Within DFT (r2SCAN), Zn<sub>3</sub>MgO<sub>4</sub> in #8 is found to have a crystallographic density D<sub>x</sub> of 4.99 g/cm3, an E<sub>hull</sub> (compound itself excluded from the hull) of 25 meV/atom and an atomisation energy per atom of 4.11 eV atom⁻¹.
Within DFT (r2SCAN), CeCs<sub>2</sub>O<sub>3</sub> in #36 is found to have a crystallographic density D<sub>x</sub> of 5.22 g/cm3, an E<sub>hull</sub> (compound itself excluded from the hull) of -37 meV/atom and an atomisation energy per atom of 4.83 eV atom⁻¹.